Calculated properties

crystal, symmetry, theory, result
trigonal CsGa(SO4)2, P-3, r2SCAN+rVV10, bulk modulus 37 GPa
cubic Li3Ir8Ge5, Pm-3m, PBEsol, density 15.31 g/cm³; energy above competing phases 52 meV/atom; states at Fermi level 0.25 per eV per atom
orthorhombic Tb3Pd3Ga8, Immm, r2SCAN, formation energy -0.79 eV per atom
orthorhombic stannous phosphite (SnHPO3), Cmce, HSE06, calculated band gap 4.35 eV
tetragonal AgSn4Se5, I4/m, r2SCAN+rVV10, share of the equilibrium shape on {001} 21 %
monoclinic Rb3Bi2(PO4)3, C2/c, r2SCAN, bulk modulus 51 GPa
tetragonal Al3GeP2 (103) surface, I-4m2, PBEsol, surface energy 0.95 J/m²
tetragonal LaRuAl, P4/nmm, r2SCAN, density 6.92 g/cm³; energy above competing phases 73 meV/atom; cohesive energy 5.11 eV/atom; states at Fermi level 0.65 per eV per atom